Simulation summary

Crystal & Case & Functional & Remark & Core-level W 4f7/2 binding energy (from the Fermi level, calibrated to one measured line) [eV] & Core-level W 4f7/2 binding-energy shift (relative to the substrate's own line) [eV] & Initial-state part of the W 4f7/2 shift (relative to the substrate's own line) [eV] & Final-state (screening) part of the W 4f7/2 shift (relative to the substrate's own line) [eV] \\
\hline
pristine W(110) & surface W atom (bonded to 10 W, and to 3 C of the adsorbate; 0.1 Å above the adsorbate-free surface's top heavy atom) beside reacted PhSH (split into C6H5S (on W) and H (on W)), surface coverage 0.88 nm⁻² & r2SCAN ΔSCF on r2SCAN+rVV10 geometries & its lab check passed, but had no case like this; other products may be lower & 31.27 & -0.12 & -0.02 & -0.10 \\